Calculated properties

Zn2HgMg3S6 (P1, #1), 40% unlike-species pairs, Cm ordering by PET-MAD-S 1.6 (machine-learned potential) => energy relative to the Cm order with 33% unlike pairs 1.588 meV/atom